Si3Ge2Sn (P3m1), (11-20) surface, 6.0 Å film, hydrogen-capped; LDA; theoretical band gap: 1.51 eV
AlSe (C2/m), sheet, 2 layers; PBE0@PBE; ionization potential: 5.75 eV
Ba2AgAuBi2 (P-6m2); LDA (remark: doubtful); lattice constant c: 9.025 Å
ordered AlP0.25As0.75 (Amm2), V_Al^× center (next to 2 As and 2 P), 32 atoms per supercell; LDA (remark: doubtful); net spin moment of the cell: 0.438 μB; largest spin moment on one atom: 0.128 μB
zinc-blende aluminum phosphide, Pb_Al center, 1 of 16 replaced; LDA (remark: doubtful); net spin moment of the cell: 0.923 μB
ordered Sn0.5Ge0.5Sb2Se4, freestanding sheet; PBEsol (remark: doubtful); work function: 5.45 eV
NbTa5C3N3 (Imm2), V_N^× center (next to 5 Ta), 36 atoms per supercell; PBE; density of states within about 0.4 eV of the Fermi level: 0.330 states/eV per atom
ordered Mg0.5Cd0.5Te (P4/mmm), In_Cd center, 1 of 8 replaced; PBE; density of states within about 0.4 eV of the Fermi level: 0.167 states/eV per atom
Cd3SeTe2 (P63mc), V_Cd^× center (next to 4 Te), 36 atoms per supercell; RPBE (remark: doubtful: the moment doesn't fit the electron count, so bands are partly filled on this k-mesh); net spin moment of the cell: 0.586 μB; largest spin moment on one atom: 0.100 μB
zirconium ruthenium carbide Zr2RuC (P63/mmc), V_C^× center, pure-element reservoirs, 32-atom supercell; PBEsol; formation energy: 1.90 eV
γ-indium monoselenide, freestanding sheet, layer number N = 1; PBE+D3; ionization potential: 5.99 eV
Ga7PAs5Sb (Cm), P_As^× center (site 3 of 5), pure-element reservoirs, 42-atom supercell; PET-MAD-S 1.6 (machine-learned potential); formation energy: -0.05 eV